First-principles data

Task: estimate the transition-state theory on r2SCAN+rVV10 result for MoCl5 adsorbed on β-Si3N4(0001) with surface group densities of 6.0 nm⁻² (OH) and 6.0 nm⁻² (NH) (lateral cell area: 1.50 nm²) (remark: not checked against measurements; includes a surface proton's move; the slab has a lower form).
Answer: Arrhenius activation energy of molecular desorption at 250 °C 1.54 eV, log10 of the prefactor of molecular desorption in s⁻¹ at 250 °C 17.9, 150 °C rate constant for desorption as the intact molecule, as log10(k/s⁻¹) -0.4, 250 °C rate constant for desorption as the intact molecule, as log10(k/s⁻¹) 3.1, 350 °C rate constant for desorption as the intact molecule, as log10(k/s⁻¹) 5.5 and 450 °C rate constant for desorption as the intact molecule, as log10(k/s⁻¹) 7.2

Task: estimate the transition-state theory on optB88-vdW//r2SCAN+rVV10 result for MoO2Cl2 adsorbed on a full inhibitor layer of trichloro(propyl)silane (bound by Si(nPr)Cl3 → SiC3H7* + 3 Cl*; 2.0 per nm²), less one molecule per cell, on clean Mo(110) surface (lateral cell area: 1.54 nm²) (remark: not checked against measurements; the inhibitors move aside, over an unknown barrier; the reference layer relaxed to a lower form; with estimated vibrations).
Answer: Arrhenius activation energy of molecular desorption at 400 °C 3.52 eV, 250 °C rate constant for desorption as the intact molecule, as log10(k/s⁻¹) -15.8, 400 °C rate constant for desorption as the intact molecule, as log10(k/s⁻¹) -8.2 and 550 °C rate constant for desorption as the intact molecule, as log10(k/s⁻¹) -3.4

Q: What does transition-state theory on HSE06-D3(BJ)//r2SCAN+rVV10 give for MoO2Cl2 adsorbed on a full inhibitor layer of pyridine (bound by pyridine → pyridine*; 2.1 per nm²) on a-SiO2 (4.1 OH/nm²) (lateral cell area: 1.45 nm²) (remark: not checked against measurements; one patch of a glass that a learned potential made; the slab has a lower form; with estimated vibrations)?
A: The Arrhenius activation energy of molecular desorption at 400 °C is 1.03 eV, the 250 °C rate constant for desorption as the intact molecule, as log10(k/s⁻¹) is 7.3, the 400 °C rate constant for desorption as the intact molecule, as log10(k/s⁻¹) is 9.6 and the 550 °C rate constant for desorption as the intact molecule, as log10(k/s⁻¹) is 11.0.

Task: estimate the transition-state theory on rev-vdW-DF2//r2SCAN+rVV10 result for MoF6 adsorbed on a full inhibitor layer of butylphosphonic acid (bound by BuPO3H2 → PC4H10O3* + ½ H2; 5.6 per nm²) on pristine TiN(100) (lateral cell area: 1.78 nm²) (remark: not checked against measurements; the adsorbed precursor is ionized, so this holds only at about one per cell; with estimated vibrations).
Answer: Arrhenius activation energy of molecular desorption at 400 °C 0.81 eV, 250 °C rate constant for desorption as the intact molecule, as log10(k/s⁻¹) 7.5, 400 °C rate constant for desorption as the intact molecule, as log10(k/s⁻¹) 9.2 and 550 °C rate constant for desorption as the intact molecule, as log10(k/s⁻¹) 10.3

Task: estimate the transition-state theory on optB88-vdW//r2SCAN+rVV10 result for MoO2Cl2 adsorbed on a full inhibitor layer of (dimethylamino)trimethylsilane (bound by SiMe3(NMe2) → SiC4H12N* + CH3*; 0.9 per nm²) on Al2O3 (amorphous, bare surface) (lateral cell area: 1.11 nm²) (remark: not checked against measurements; one patch of a glass that a learned potential made; with estimated vibrations).
Answer: Arrhenius activation energy of molecular desorption at 400 °C 1.71 eV, 250 °C rate constant for desorption as the intact molecule, as log10(k/s⁻¹) 2.5, 400 °C rate constant for desorption as the intact molecule, as log10(k/s⁻¹) 6.2 and 550 °C rate constant for desorption as the intact molecule, as log10(k/s⁻¹) 8.5

Task: estimate the transition-state theory on rev-vdW-DF2//r2SCAN+rVV10 result for tetrakis(tert-butoxo)hafnium adsorbed on a full inhibitor layer of trimethoxy(propyl)silane (bound by Si(nPr)(OMe)3 → SiC6H15O3* + ½ H2; 1.9 per nm²), less one molecule per cell, on clean Ru(0001) surface (lateral cell area: 1.57 nm²) (remark: not checked against measurements; with estimated vibrations).
Answer: Arrhenius activation energy of molecular desorption at 250 °C 0.89 eV, 150 °C rate constant for desorption as the intact molecule, as log10(k/s⁻¹) 10.1 and 250 °C rate constant for desorption as the intact molecule, as log10(k/s⁻¹) 12.2

Task: estimate the transition-state theory on rev-vdW-DF2//r2SCAN+rVV10 result for (ethylcyclopentadienyl)(pyrrolyl)ruthenium adsorbed on clean W(110) surface (lateral cell area: 1.13 nm²) (remark: this method missed its lab check on desorption; crowded by its periodic images; the adsorbed molecule has a nearly broken bond).
Answer: Arrhenius activation energy of molecular desorption at 250 °C 5.01 eV, 150 °C rate constant for desorption as the intact molecule, as log10(k/s⁻¹) -41.2, 250 °C rate constant for desorption as the intact molecule, as log10(k/s⁻¹) -29.8, 350 °C rate constant for desorption as the intact molecule, as log10(k/s⁻¹) -22.1 and 450 °C rate constant for desorption as the intact molecule, as log10(k/s⁻¹) -16.5

Q: What does transition-state theory on HSE06-D3(BJ)//r2SCAN+rVV10 give for tetrakis(tert-butoxo)hafnium adsorbed on native copper oxide modeled as Cu2O(100) with 5.6 bridging OH nm⁻² (lateral cell area: 1.43 nm²) (remark: not checked against measurements; crowded by its periodic images; includes a rearrangement of the surface)?
A: The Arrhenius activation energy of molecular desorption at 250 °C is 1.40 eV, the 150 °C rate constant for desorption as the intact molecule, as log10(k/s⁻¹) is 6.4, the 250 °C rate constant for desorption as the intact molecule, as log10(k/s⁻¹) is 9.7 and the 350 °C rate constant for desorption as the intact molecule, as log10(k/s⁻¹) is 11.8.

Task: estimate the transition-state theory on ωB97M-V//r2SCAN+rVV10 result for (dimethylamino)trimethylsilane adsorbed on amorphous HfO2 with 6.7 OH per nm² (1.19 nm² cell) (remark: not checked against measurements; one patch of a glass that a learned potential made).
Answer: Arrhenius activation energy of molecular desorption at 250 °C 1.18 eV, 150 °C rate constant for desorption as the intact molecule, as log10(k/s⁻¹) 5.3, 250 °C rate constant for desorption as the intact molecule, as log10(k/s⁻¹) 8.0, 350 °C rate constant for desorption as the intact molecule, as log10(k/s⁻¹) 9.8 and 450 °C rate constant for desorption as the intact molecule, as log10(k/s⁻¹) 11.1